{"compound": "orthorhombic Rb2Mn3S4", "space_group": "Fmmm, orthorhombic", "method": "HSE06", "theoretical energy band gap [eV]": 0.9}